| Compound | Space group | Case | experiment | Functional | Remark | Result |
|---|---|---|---|---|---|---|
| CrPS₄ | C2/m | (001) plane strained biaxially by -2.25% | - | DFT-LDA | doubtful | hole mass (harmonic mean over directions) 0.944 m_e |
| La2F3Br3 | P-6 | - | - | DFT (PBEsol) | - | bulk modulus 56 GPa |
| WNiAl₂ | Fm3̄m | - | - | DFT-LDA | - | calculated band gap 0.00 eV |
| BaSrZr2O6 | Amm2 | - | - | SevenNet-0 (machine-learned potential) | - | volume 15.1 Å³ per atom |
| In₂GaAlS₆ | R3 | R3-ordered, unlike-pair fraction 100% | - | HSE06+D3(BJ)-ATM | - | calculated band gap 2.00 eV |
| SnSiC2 | P63mc | +1.5% shear strain between [1-100] and [0001] | - | HSE06 hybrid DFT | - | calculated band gap 1.94 eV |
| Al₃NP₂ | P3m1 | - | - | r2SCAN meta-GGA | - | bulk modulus 108 GPa |
| Ta6PtPd | P4/mmm | - | - | DFT (PBE) | - | density 16.55 g/cm³; mean distance to the nearest neighbour 2.829 Å; lattice constant a 4.525 Å; lattice constant c 6.795 Å; mean distance from the Ta site to its 12 nearest neighbours 2.953 Å |
| Fe₃CoB₄ | Pm | uniaxial strain ∥ [010]: -3% | - | PET-OMat-S (machine-learned potential) | - | energy relative to the unstrained cell 6.093 meV/atom; uniaxial stress, positive in tension -8.173 GPa |
| cubic Mn₃Ga | Fm3̄m | (001) plane strained biaxially by -0.5% | - | SevenNet-l3i5 (machine-learned potential) | not the ground state | energy relative to the unstrained cell 0.130 meV/atom; mean in-plane stress, positive in tension -0.336 GPa |
| Zn₅Se₂Te₃ | I4̄m2 | - | - | PET-OMat-S+D3(BJ) (machine-learned potential) | without LO-TO splitting | top optical phonon 222 cm⁻¹ |
| 6H-ZnS | P6₃mc | -4.5% biaxial (0001) strain at constant perpendicular cell length | unstrained ZnS (phase not stated): hole mass 0.58 m_e | DFT (PBE) | - | hole mass (harmonic mean over directions) 0.441 m_e; energy relative to the unstrained cell 50.28 meV/atom; mean in-plane stress, positive in tension -9.304 GPa |